Sc<sub>2</sub>GaN (P6<sub>3</sub>/mmc); PBEsol; net moment 0.0 μB per atom
NaCl-type LaN; r2SCAN; net moment 0.0 μB per atom
Cu3In (Pmmn); r2SCAN+rVV10; net moment 0.0 μB per atom
MgNi<sub>3</sub>B<sub>2</sub> (P6/mmm); r2SCAN; net moment 0.0 μB per atom
CaZr(BO3)2 (R-3); r2SCAN; net moment 0.0 μB per atom
Sn(NH<sub>3</sub>)BrCl (Cm); rev-vdW-DF2; net moment 0.0 μB per atom
Zn<sub>2</sub>SeS (R3m); r2SCAN+rVV10; net moment 0.0 μB per atom
LaRu<sub>2</sub>Si<sub>2</sub> (I4/mmm); r2SCAN; net moment 0.0 μB per atom
TiBeSi (P-6m2); r2SCAN; net moment 0.0 μB per atom
Hg2Cd(AsF6)F (P31c); r2SCAN+rVV10; net moment 0.0 μB per atom
Ba<sub>3</sub>Te<sub>2</sub>O<sub>9</sub> (P6<sub>3</sub>/mmc); r2SCAN; net moment 0.0 μB per atom
TiGeO<sub>4</sub> (Cmmm); HSE06; net moment 0.0 μB per atom
Pb<sub>2</sub>Cu<sub>2</sub>Sn<sub>2</sub>Se<sub>3</sub>S<sub>2</sub> (C2/m); r2SCAN; net moment 0.0 μB per atom
Y<sub>4</sub>Al<sub>4</sub>O<sub>11</sub> (P1); r2SCAN; net moment 0.0 μB per atom
La<sub>6</sub>Ir<sub>2</sub>O (P2<sub>1</sub>/c); r2SCAN; net moment 0.0 μB per atom
Zr<sub>4</sub>BN<sub>3</sub> (Pm-3m); r2SCAN; net moment 0.0 μB per atom
face-centered cubic Nd; r2SCAN+rVV10 (remark: 4f moments left out); net moment 0.0 μB per atom
NiPd3O4 (Fmmm); r2SCAN+U; net moment 0.0 μB per atom
TiCdAl38Sb40 (P-42m); r2SCAN+rVV10 (remark: the magnetic order is undecided); net moment 0.0 μB per atom
TiW3Cu (P4/nmm); r2SCAN; net moment 0.0 μB per atom
Ba2ZnS3 (Pnma); r2SCAN; net moment 0.0 μB per atom
ScMo<sub>3</sub>O<sub>7</sub>(OH) (P6<sub>3</sub>mc); r2SCAN+U; net moment 0.0 μB per atom
Mg<sub>5</sub>Hf<sub>2</sub>N<sub>6</sub> (C222); HSE06; net moment 0.0 μB per atom
La<sub>3</sub>Ni<sub>2</sub>TaO<sub>9</sub> (P2<sub>1</sub>/c); r2SCAN+U; net moment 0.0 μB per atom
NaBi<sub>2</sub>CuTe<sub>4</sub> (R3m); r2SCANh; net moment 0.0 μB per atom
PaSn4 (I4/m); PBEsol; net moment 0.0 μB per atom
NiTe<sub>2</sub> (Pnma); PBEsol; net moment 0.0 μB per atom
NaBiTi<sub>2</sub>O<sub>2</sub>F<sub>8</sub> (C2); r2SCANh; net moment 0.0 μB per atom
Ti<sub>2</sub>Pd<sub>2</sub>In (P4/mbm); r2SCAN (remark: the magnetic order is undecided); net moment 0.1 μB per atom
TaWC (P31m); r2SCAN; net moment 0.0 μB per atom
Ta2VRe2 (I4mm); r2SCAN; net moment 0.0 μB per atom
Nb<sub>3</sub>MoN<sub>4</sub> (P-6m2); r2SCAN; net moment 0.0 μB per atom